First-principles data

Within PBE0-D3(BJ) on r2SCAN+rVV10 geometries, the reaction Na-O + NH3 → Na-NH2 + H-O of one molecule with one Na-O bond in amorphous Na2Si2O5 (at one 2.27 Å bond picked for a low transition state, with the attacked Na bonded to 4 O, and the leaving O to 1 Si and 3 Na at angles of 88°, 120° and 139° to the bond) (remark: a learned potential made the glass; a higher saddle may lie on the way) is found to have a calculated gap of the cell at Γ (at the transition state) of 4.96 eV.
The reaction Sn-O + HF → Sn-F + H-O of one molecule with one Sn-O bond in amorphous phase of ZnSnO3 (at one 2.05 Å bond picked for a low transition state, with the attacked Sn bonded to 6 O, and the leaving O to 3 Sn at angles of 109° and 144° to the bond) was studied in r2SCAN+rVV10 (remark: a learned potential made the glass; the attacked bond doesn't fully break), where its calculated gap of the cell at Γ (at the transition state) equals 1.24 eV and its calculated gap of the cell at Γ (in the product) equals 1.22 eV.
The reaction Si-O + H2 → Si-H + H-O of one molecule with one Si-O bond in SiO2 (amorphous, low density) (at one 1.62 Å bond picked for a low transition state, with the attacked Si bonded to 4 O, and the leaving O to 2 Si at an angle of 129° to the bond) was studied in PBE0-D3(BJ) on r2SCAN+rVV10 geometries (remark: the glass is a bond-switching model), where its calculated gap of the cell at Γ (before the molecule comes) equals 8.24 eV, its calculated gap of the cell at Γ (with the molecule beside it, before it reacts) equals 8.28 eV, its calculated gap of the cell at Γ (at the transition state) equals 7.82 eV and its calculated gap of the cell at Γ (in the product) equals 8.02 eV.
The reaction Si-H + HCl → Si-Cl + H2 of one molecule with one Si-H bond in Si52N56H16 supercell representing Si-rich amorphous SiN:H with 13 at% H (at one 1.48 Å bond picked as typical, with the attacked Si bonded to 1 H, 2 N and 1 Si, and the leaving H to 1 Si) was studied in PBE0-D3(BJ) on r2SCAN+rVV10 geometries (remark: the glass is a bond-switching model), where its calculated gap of the cell at Γ (before the molecule comes) equals 4.09 eV, its calculated gap of the cell at Γ (with the molecule beside it, before it reacts) equals 4.14 eV and its calculated gap of the cell at Γ (in the product) equals 4.10 eV.
Within PBE0-D3(BJ) on r2SCAN+rVV10 geometries, the reaction W-O + HBr → W-Br + H-O of one molecule with one W-O bond in amorphous WO3 (at one 1.76 Å bond picked for a low product, with the attacked W bonded to 5 O, and the leaving O to 2 W at an angle of 126° to the bond) (remark: a learned potential made the glass; its cells are open ones, with large voids; the molecule splits at another bond first) is found to have a calculated gap of the cell at Γ (in the product) of 3.51 eV.
Within PBE0-D3(BJ) on r2SCAN+rVV10 geometries, the reaction Nb-O + H2S → Nb-SH + H-O of one molecule with one Nb-O bond in amorphous Nb2O5 (at one 1.86 Å bond picked as typical, with the attacked Nb bonded to 6 O, and the leaving O to 2 Nb at an angle of 145° to the bond) (remark: a learned potential made the glass; the molecule splits at another bond first) is found to have a calculated gap of the cell at Γ (in the product) of 3.77 eV.
The reaction Zr-O + NH3 → Zr-NH2 + H-O of one molecule with one Zr-O bond in amorphous phase of ZrSiO4 (at one 2.19 Å bond picked as typical, with the attacked Zr bonded to 7 O, and the leaving O to 1 Si and 2 Zr at angles of 102° and 105° to the bond) was studied in PBE0-D3(BJ) on r2SCAN+rVV10 geometries (remark: a learned potential made the glass; leaves out any barrier to the bond's final parting), where its calculated gap of the cell at Γ (at the transition state) equals 5.88 eV.
Within PBE0-D3(BJ) on r2SCAN+rVV10 geometries, the reaction In-O + HBr → In-Br + H-O of one molecule with one In-O bond in amorphous phase of InGaZnO4 (at one 2.07 Å bond picked for a low product, with the attacked In bonded to 6 O, and the leaving O to 1 Ga and 2 In at angles of 98° and 159° to the bond) (remark: a learned potential made the glass) is found to have a calculated gap of the cell at Γ (before the molecule comes) of 3.42 eV.
The reaction Zr-O + HBr → Zr-Br + H-O of one molecule with one Zr-O bond in amorphous phase of ZrO2 (at one 2.01 Å bond picked for a low product, with the attacked Zr bonded to 7 O, and the leaving O to 2 Zr at an angle of 146° to the bond) was studied in PBE0-D3(BJ) on r2SCAN+rVV10 geometries (remark: a learned potential made the glass), where its calculated gap of the cell at Γ (before the molecule comes) equals 5.81 eV.
Within PBE0-D3(BJ) on r2SCAN+rVV10 geometries, the reaction La-O + HCl → La-Cl + H-O of one molecule with one La-O bond in amorphous LaAlO3 (at one 2.43 Å bond picked as typical, with the attacked La bonded to 8 O, and the leaving O to 4 La at angles of 103°, 105° and 110° to the bond) (remark: a learned potential made the glass) is found to have a calculated gap of the cell at Γ (before the molecule comes) of 5.87 eV.
The reaction Hf-O + HBr → Hf-Br + H-O of one molecule with one Hf-O bond in amorphous phase of HfSiO4 (at one 2.11 Å bond picked as typical, with the attacked Hf bonded to 6 O, and the leaving O to 1 Si and 2 Hf at angles of 92° and 135° to the bond) was studied in PBE0-D3(BJ) on r2SCAN+rVV10 geometries (remark: a learned potential made the glass), where its calculated gap of the cell at Γ (before the molecule comes) equals 6.57 eV and its calculated gap of the cell at Γ (with the molecule beside it, before it reacts) equals 5.86 eV.
The reaction Hf-O + HBr → Hf-Br + H-O of one molecule with one Hf-O bond in amorphous phase of Hf2Si2O5N2 (at one 2.27 Å bond picked as typical, with the attacked Hf bonded to 5 O and 2 N, and the leaving O to 3 Hf at angles of 101° and 106° to the bond) was studied in PBE0-D3(BJ) on r2SCAN+rVV10 geometries (remark: a learned potential made the glass; the molecule falls apart with no barrier; the attacked bond doesn't fully break), where its calculated gap of the cell at Γ (in the product) equals 4.60 eV.
The reaction Si-O + CH3OH → Si-OCH3 + H-O of one molecule with one Si-O bond in amorphous La2Si2O7 (at one 1.66 Å bond picked as typical, with the attacked Si bonded to 4 O, and the leaving O to 2 Si at an angle of 118° to the bond) was studied in PBE0-D3(BJ) on r2SCAN+rVV10 geometries (remark: a learned potential made the glass), where its calculated gap of the cell at Γ (before the molecule comes) equals 6.96 eV, its calculated gap of the cell at Γ (with the molecule beside it, before it reacts) equals 6.86 eV, its calculated gap of the cell at Γ (at the transition state) equals 6.74 eV and its calculated gap of the cell at Γ (in the product) equals 6.84 eV.
Within PBE0-D3(BJ) on r2SCAN+rVV10 geometries, the reaction B-N + CH3OH → B-OCH3 + H-N of one molecule with one B-N bond in amorphous SiBCN network in which 8% of the atoms are hydrogen (simulation cell Si28B24N54C8H10) (at one 1.45 Å bond picked for a low transition state, with the attacked B bonded to 3 N, and the leaving N to 1 H and 2 B at angles of 104° and 118° to the bond) (remark: the glass is a bond-switching model; this glass's gap and easiest reactions may be those of defects) is found to have a calculated gap of the cell at Γ (before the molecule comes) of 4.09 eV and a calculated gap of the cell at Γ (with the molecule beside it, before it reacts) of 4.25 eV.
The reaction Si-O + CH3OH → Si-OCH3 + H-O of one molecule with one Si-O bond in porous organosilicate glass (SiCOH) with two methyl groups to three Si (modelled as Si27C18O45H54) (at one 1.62 Å bond picked as typical, with the attacked Si bonded to 3 O and 1 C, and the leaving O to 2 Si at an angle of 150° to the bond) was studied in PBE0-D3(BJ) on r2SCAN+rVV10 geometries (remark: the glass is a bond-switching model), where its calculated gap of the cell at Γ (before the molecule comes) equals 7.70 eV, its calculated gap of the cell at Γ (with the molecule beside it, before it reacts) equals 7.17 eV, its calculated gap of the cell at Γ (at the transition state) equals 6.96 eV and its calculated gap of the cell at Γ (in the product) equals 7.57 eV.
Within PBE0-D3(BJ) on r2SCAN+rVV10 geometries, the reaction Si-Si + HCl → Si-Cl + H-Si of one molecule with one Si-Si bond in Si44O66 model of amorphous SiOₓ with x = 1.5 (at one 2.37 Å bond picked as typical, with the attacked Si bonded to 3 O and 1 Si, and the leaving Si to 2 O and 2 Si at angles of 99°, 109° and 117° to the bond) (remark: the glass is a bond-switching model) is found to have a calculated gap of the cell at Γ (before the molecule comes) of 5.01 eV, a calculated gap of the cell at Γ (with the molecule beside it, before it reacts) of 5.04 eV, a calculated gap of the cell at Γ (at the transition state) of 4.85 eV and a calculated gap of the cell at Γ (in the product) of 4.99 eV.